Computed values

Compound; System; Theory; Result
gaseous WBr6; name: tungsten hexabromide; ωB97M-V//ωB97X-D3(BJ); "Br 4p AO contribution to the ionized MO (vertical ionization) 100 %; √⟨r²⟩ of the orbital emptied upon vertical ionization 2.4 Å"
gaseous BrF; name: bromine monofluoride; ωB97M-V//ωB97X-D3(BJ); "Br 4p AO contribution to the ionized MO (vertical ionization) 86 %; F 2p AO contribution to the ionized MO (vertical ionization) 14 %; √⟨r²⟩ of the orbital emptied upon vertical ionization 1.3 Å"
gaseous SiCl3Br; name: bromotrichlorosilane; ωB97M-V//ωB97X-D3(BJ); "Br 4p AO contribution to the ionized MO (vertical ionization) 77 %; Cl 3p AO contribution to the ionized MO (vertical ionization) 22 %; √⟨r²⟩ of the orbital emptied upon vertical ionization 1.9 Å"
gaseous SnMe2Br2; name: dibromodimethyltin; ωB97M-V//ωB97X-D3(BJ); "Br 4p AO contribution to the ionized MO (vertical ionization) 58 %; C 2p AO contribution to the ionized MO (vertical ionization) 34 %; √⟨r²⟩ of the orbital emptied upon vertical ionization 2.5 Å"
gaseous GaH2Br; name: bromodihydridogallium; ωB97M-V//ωB97X-D3(BJ); "Br 4p AO contribution to the ionized MO (vertical ionization) 82 %; H 1s AO contribution to the ionized MO (vertical ionization) 16 %; √⟨r²⟩ of the orbital emptied upon vertical ionization 1.7 Å"
gaseous YBr3; name: yttrium tribromide; ωB97M-V//ωB97X-D3(BJ); "Br 4p AO contribution to the ionized MO (vertical ionization) 100 %; √⟨r²⟩ of the orbital emptied upon vertical ionization 2.8 Å"
gaseous SiMeBr3; name: tribromo(methyl)silane; ωB97M-V//ωB97X-D3(BJ); "Br 4p AO contribution to the ionized MO (vertical ionization) 100 %; √⟨r²⟩ of the orbital emptied upon vertical ionization 2.4 Å"
gaseous AlMeBr2; name: dibromo(methyl)aluminium; ωB97M-V//ωB97X-D3(BJ); "Br 4p AO contribution to the ionized MO (vertical ionization) 98 %; √⟨r²⟩ of the orbital emptied upon vertical ionization 2.3 Å"
gaseous SiH2ClBr; name: bromochlorosilane; ωB97M-V//ωB97X-D3(BJ); "Br 4p AO contribution to the ionized MO (vertical ionization) 80 %; H 1s AO contribution to the ionized MO (vertical ionization) 16 %; √⟨r²⟩ of the orbital emptied upon vertical ionization 1.7 Å"
gaseous CBr2; name: dibromomethylene; ωB97M-V//ωB97X-D3(BJ); "Br 4p AO contribution to the ionized MO (vertical ionization) 42 %; C 2p AO contribution to the ionized MO (vertical ionization) 35 %; C 2s AO contribution to the ionized MO (vertical ionization) 20 %; √⟨r²⟩ of the orbital emptied upon vertical ionization 1.7 Å"
gaseous CHF2Br; name: bromodifluoromethane; ωB97M-V//ωB97X-D3(BJ); "Br 4p AO contribution to the ionized MO (vertical ionization) 96 %; √⟨r²⟩ of the orbital emptied upon vertical ionization 1.3 Å"
gaseous SnBr3; name: tin tribromide; ωB97M-V//ωB97X-D3(BJ); "Br 4p AO contribution to the ionized MO (vertical ionization) 49 %; Sn 5s AO contribution to the ionized MO (vertical ionization) 25 %; Sn 5p AO contribution to the ionized MO (vertical ionization) 24 %; √⟨r²⟩ of the orbital emptied upon vertical ionization 2.3 Å"
gaseous SbFBr2; name: dibromofluoroantimony; ωB97M-V//ωB97X-D3(BJ); "Br 4p AO contribution to the ionized MO (vertical ionization) 59 %; Sb 5p AO contribution to the ionized MO (vertical ionization) 19 %; Sb 5s AO contribution to the ionized MO (vertical ionization) 15 %; F 2p AO contribution to the ionized MO (vertical ionization) 5 %; √⟨r²⟩ of the orbital emptied upon vertical ionization 2.2 Å"
gaseous [CuBr]2; name: copper monobromide dimer; ωB97M-V//ωB97X-D3(BJ); "Br 4p AO contribution to the ionized MO (vertical ionization) 49 %; Cu 3d AO contribution to the ionized MO (vertical ionization) 48 %; √⟨r²⟩ of the orbital emptied upon vertical ionization 2.0 Å"
gaseous SbBr2(NH2); name: amidodibromoantimony; ωB97M-V//ωB97X-D3(BJ); "Br 4p AO contribution to the ionized MO (vertical ionization) 54 %; Sb 5p AO contribution to the ionized MO (vertical ionization) 23 %; Sb 5s AO contribution to the ionized MO (vertical ionization) 15 %; N 2p AO contribution to the ionized MO (vertical ionization) 4 %; √⟨r²⟩ of the orbital emptied upon vertical ionization 2.2 Å"
gaseous BBr2; name: boron dibromide; ωB97M-V//ωB97X-D3(BJ); "Br 4p AO contribution to the ionized MO (vertical ionization) 33 %; B 2p AO contribution to the ionized MO (vertical ionization) 32 %; B 2s AO contribution to the ionized MO (vertical ionization) 26 %; proportion of the orbital losing an electron on vertical ionization that is not described by the free atoms' occupied shells 9 %; √⟨r²⟩ of the orbital emptied upon vertical ionization 1.7 Å"
gaseous BeBr2; name: beryllium dibromide; ωB97M-V//ωB97X-D3(BJ); "Br 4p AO contribution to the ionized MO (vertical ionization) 100 %; √⟨r²⟩ of the orbital emptied upon vertical ionization 2.3 Å"
gaseous GaF2Br; name: bromodifluorogallium; ωB97M-V//ωB97X-D3(BJ); "Br 4p AO contribution to the ionized MO (vertical ionization) 95 %; √⟨r²⟩ of the orbital emptied upon vertical ionization 1.3 Å"
gaseous GeCl3Br; name: bromotrichlorogermane; ωB97M-V//ωB97X-D3(BJ); "Br 4p AO contribution to the ionized MO (vertical ionization) 85 %; Cl 3p AO contribution to the ionized MO (vertical ionization) 14 %; √⟨r²⟩ of the orbital emptied upon vertical ionization 1.7 Å"
gaseous InMe2Br; name: bromodimethylindium; ωB97M-V//ωB97X-D3(BJ); "Br 4p AO contribution to the ionized MO (vertical ionization) 60 %; C 2p AO contribution to the ionized MO (vertical ionization) 33 %; √⟨r²⟩ of the orbital emptied upon vertical ionization 2.2 Å"
gaseous NbOBr3; name: tribromooxoniobium; ωB97M-V//ωB97X-D3(BJ); "Br 4p AO contribution to the ionized MO (vertical ionization) 100 %; √⟨r²⟩ of the orbital emptied upon vertical ionization 2.6 Å"
gaseous ZnHBr; name: bromohydridozinc; ωB97M-V//ωB97X-D3(BJ); "Br 4p AO contribution to the ionized MO (vertical ionization) 98 %; √⟨r²⟩ of the orbital emptied upon vertical ionization 1.3 Å"
gaseous AsBr3; name: arsenic tribromide; ωB97M-V//ωB97X-D3(BJ); "Br 4p AO contribution to the ionized MO (vertical ionization) 68 %; As 4p AO contribution to the ionized MO (vertical ionization) 19 %; As 4s AO contribution to the ionized MO (vertical ionization) 12 %; √⟨r²⟩ of the orbital emptied upon vertical ionization 2.2 Å"
gaseous HfBr4; name: hafnium tetrabromide; ωB97M-V//ωB97X-D3(BJ); "Br 4p AO contribution to the ionized MO (vertical ionization) 100 %; √⟨r²⟩ of the orbital emptied upon vertical ionization 2.6 Å"
gaseous [MgBr2]2; name: magnesium dibromide dimer; ωB97M-V//ωB97X-D3(BJ); "Br 4p AO contribution to the ionized MO (vertical ionization) 99 %; √⟨r²⟩ of the orbital emptied upon vertical ionization 2.5 Å"